Crystal  Space group  System  Method  Remark  Defect formation energy [eV]
platinum copper telluride (PtCuTe4)  P2/m  neutral Te vacancy defect (VTe) (next to 1 Cu and 2 Pt), 48-atom simulation cell, with respect to the elemental phases  r²SCAN  -  1.04
ordered Sc0.875Al0.125N  Pmmm  neutral N vacancy defect (VN) (site 4 of 4), 32-atom simulation cell, with respect to the elemental phases  HSE  doubtful: it includes the strain energy of another functional's geometry  3.62
platinum rhodium sulfide (PtRh2S4)  I4_1/amd  neutral interstitial Xe atom (Xe_i), 28-atom simulation cell, with respect to the elemental phases  PET-OMAD-S (machine-learned potential)  -  6.82
Ni4Zn  R-3m  neutral Ni vacancy (next to 12 Ni), 35-atom cell, Ni-rich  GGA-PBEsol  -  1.74
LaRhPdSbAs  P4/nmm  neutral Rh vacancy defect (VRh), 30-atom simulation cell, with respect to the elemental phases  r²SCAN+SOC  doubtful: it includes the strain energy of another functional's geometry  1.47
La2H2Cl3I  P3m1  neutral interstitial F atom (F_i), 32-atom simulation cell, with respect to the elemental phases  PBEsol+D3(BJ)  doubtful: it includes the strain energy of another functional's geometry  -1.47
Ti4Nb4Si5Ge3  Pm  neutral Nb vacancy defect (VNb) (next to 4 Ge, 2 Nb, 4 Si and 2 Ti), 32-atom simulation cell, with respect to the elemental phases  r²SCAN+SOC  doubtful: it includes the strain energy of another functional's geometry  1.68
Sr5Ga2Al3Sn intermetallic  P-6m2  neutral antisite Al on the Ga sublattice (AlGa), 33-atom simulation cell, with respect to the elemental phases  r²SCAN  -  0.56